1. IrSbSe (P2_1/c): PBEsol (remark: doubtful: the gap is so narrow that the bands may be inverted) mean electron mass 0.60 electron masses
2. SrSnZr2O6 (R3), 16 GPa: HSE06 calculated band gap 3.54 eV